| formula | symmetry | method | remark | ΔH$_{mix}$ relative to CsMgP (P4/nmm) and RbMgP (P4/nmm) [meV/atom] |
|---|---|---|---|---|
| CsRbMg2P2 | P4mm | HSE12 | doubtful: it includes the strain energy of another functional's geometry | 3.776 |
| CsRb3Mg4P4 | I4mm | TPSS | doubtful: it includes the strain energy of another functional's geometry | 2.840 |